Pb4SSe3 in Pmm2, orthorhombic, initial symmetry Pmm2 / DFT-LDA / lowest zone-center optical phonon frequency (negative if imaginary) 25.43 cm^-1